{"compound": "first intermediate in the aqueous cleavage of the Si-Ge bond of Si(OH)2-Ge on an edge of a ten-atom cage cut from silicon and capped with H, as on a (100) face, with Si elsewhere (a cluster model of SiGe) by OH⁻", "system": "3 further explicit waters, etchant at 1 mol/L, associative path; at this point: adduct", "method": "B3LYP-D4/C-PCM", "r(Si–Ge_leaving) [Å]": 2.603}
{"compound": "the first intermediate in the aqueous oxidation of the Si-Ge bond of Si(OH)-Ge at a corner of a ten-atom cage cut from silicon and capped with H, as on a (111) face, with Si elsewhere (a cluster model of SiGe) by H2O2", "system": "3 further explicit waters, etchant at 1 mol/L, multistep oxidation; at this point: adduct", "method": "B3LYP-D4/C-PCM", "r(Si–Ge_leaving) [Å]": 2.579}
{"compound": "first transition state for Si-Ge bond cleavage by F⁻ in the SiGe cluster model Si(OH)3-Ge(SiH3)3 in water", "system": "3 further explicit waters, etchant at 1 mol/L, associative path; at this point: Si-F forms", "method": "B3LYP-D4/C-PCM", "r(Si–Ge_leaving) [Å]": 2.384, "imag. freq. (abs. value) [cm^-1]": 151, "forming Si–F bond distance [Å]": 2.244, "forming bond–leaving group bond angle [°]": 81}
{"compound": "the first intermediate in the aqueous cleavage of the Si-Ge bond of Si(GeH3)(OH)2-GeH3 (a cluster model of SiGe) by F⁻", "system": "4 further explicit waters, etchant at 1 mol/L, associative path; at this point: adduct", "method": "B3LYP-D4/C-PCM", "r(Si–Ge_leaving) [Å]": 2.511, "Si–F bond distance (new bond) [Å]": 1.787, "angle between the newly formed bond and the leaving-group bond [°]": 178}
{"compound": "second activated complex formed as HF splits the silicon–germanium bond of SiH2(GeH3)-GeH3 (a cluster mimicking SiGe) in aqueous solution", "system": "1 further explicit water, etchant at 1 mol/L, associative path; at this point: Si-Ge breaks and H transfer", "method": "B3LYP-D4/C-PCM", "r(Si–Ge_leaving) [Å]": 2.903, "imag. freq. (abs. value) [cm^-1]": 291}
{"compound": "first transition state for Si-Ge bond cleavage by F⁻ in the SiGe cluster model Si(GeH3)(OH)2-GeH3 in water", "system": "no further explicit waters, etchant at 1 mol/L, associative path; at this point: Si-F forms", "method": "B3LYP-D4/C-PCM", "r(Si–Ge_leaving) [Å]": 2.389, "imag. freq. (abs. value) [cm^-1]": 156, "forming Si–F bond distance [Å]": 2.356, "forming bond–leaving group bond angle [°]": 78}